Computed values

[LC-ωPBE-D3(BJ)/SMD//B3LYP-D4] aqueous cleavage of the Si-Si bond of SiH(OSiH3)(SiH3)-SiH3 (a cluster model of silicon's native oxide) by water (helped by H3PO4), 3 extra explicit H2O, [etchant] = 1 M, associative pathway (remark: this method missed its lab check; in ωB97M-V/SMD it lies below a neighboring minimum, so is no barrier from that side): Gibbs energy of the third transition state relative to the separated reactants (2 H transfers, 25 °C) = 94.6 kJ/mol
[ωB97M-V/C-PCM//B3LYP-D4] the aqueous oxidation of the Si-C bond of Si(OH)F2-CH2SiH3 (a cluster model of SiC or SiCO) by peracetic acid, 3 further explicit waters, etchant at 1 mol/L, multistep oxidation (remark: this method missed its lab check; probably too high, as this functional overestimates saddles with a long O-O bond): Gibbs energy of the third transition state relative to the separated reactants (C-O forms, Si-C breaks and O-O breaks, 25 °C) = 130.8 kJ/mol
[ωB97M-V/C-PCM//B3LYP-D4] oxidation of the Ga–P bond in GaP (modeled as the cluster Ga(OH)2(H2O)-PH2) by H2O2 together with H3O⁺ in water, 3 additional explicit water molecules, 1 M preassociated etchant, stepwise oxidation (remark: this method missed its lab check; probably too high, as this functional overestimates saddles with a long O-O bond; includes the metal's uptake of water; the metal may hold too few waters): Gibbs energy of the third transition state relative to the separated reactants (P-O forms, Ga-P breaks, O-O breaks and H transfer, 25 °C) = 50.2 kJ/mol
[PBE0-D3(BJ)/SMD//B3LYP-D4] aqueous cleavage of the Si-Si bond of Si(OH)3-SiH2CH3 (a cluster model of carbon-doped silicon) by F⁻, 3 extra explicit H2O, [etchant] = 1 M, associative pathway (remark: this method missed its lab check; in ωB97M-V/SMD it lies below a neighboring minimum, so is no barrier from that side): Gibbs energy of the third transition state relative to the separated reactants (H transfer, 25 °C) = 44.4 kJ/mol
[PBE0-D3(BJ)/SMD//B3LYP-D4] HF-induced Si–O bond scission in Si(CH3)(OH)2–OSiH3 (low-k OSG cluster model) in water, 2 extra explicit H2O, [etchant] = 1 M, associative pathway (remark: this method missed its lab check; in ωB97M-V/SMD it lies below a neighboring minimum, so is no barrier from that side): Gibbs energy of the third transition state relative to the separated reactants (Si-O breaks, 25 °C) = 50.3 kJ/mol
[ωB97M-V/C-PCM//B3LYP-D4] aqueous reaction Si(NH2)2(OH)-NHSiH3 + HF2⁻ (Si–N scission, SiN_x cluster model), no further explicit waters, etchant at 1 mol/L, associative path (remark: this method missed its lab check; in ωB97M-V/SMD it lies below a neighboring minimum, so is no barrier from that side; with so few waters the separated reactants lie too high, so the etchant seems too reactive): Gibbs energy of the third transition state relative to the separated reactants (Si-N breaks, 25 °C) = 21.2 kJ/mol
[PBE0-D3(BJ)/SMD//B3LYP-D4] wet-chemical scission of the tin silicate model compound Sn(OH)3–OSi(OH)3 at its Sn–O linkage by HF combined with H3O⁺ in aqueous medium, 3 extra explicit H2O, [preassociated etchant] = 1 M, via initial coordination of the entering group to the metal (remark: this method missed its lab check; includes the metal's uptake of water; the metal may hold too few waters; forms with a further bridge, which can be much lower, were left out): Gibbs energy of the third transition state relative to the separated reactants (Sn-O breaks, 25 °C) = -11.0 kJ/mol
[ωB97M-V/C-PCM//B3LYP-D4] reaction of H3O⁺(aq) with the SiO2 model cluster SiF3-OSiH3 that hydrolyzes the Si–O bond, 1 additional explicit water molecule(s), etchant 1 mol/L, associative pathway (remark: this method missed its lab check; in ωB97M-V/SMD it lies below a neighboring minimum, so is no barrier from that side; with so few waters the separated reactants lie too high, so the etchant seems too reactive): Gibbs energy of the third transition state relative to the separated reactants (Si-O breaks, 25 °C) = 82.8 kJ/mol
[PBE0-D3(BJ)/SMD//B3LYP-D4] HF-mediated In–As bond scission in the InAs model cluster In(OH)2(H2O)-AsH2 in water, no extra explicit H2O, [etchant] = 1 M, pathway where the new group coordinates to the metal first (remark: this method missed its lab check; in ωB97M-V/SMD it lies below a neighboring minimum, so is no barrier from that side; includes the metal's uptake of water; the metal may hold too few waters): Gibbs energy of the third transition state relative to the separated reactants (In-As breaks, 25 °C) = 30.5 kJ/mol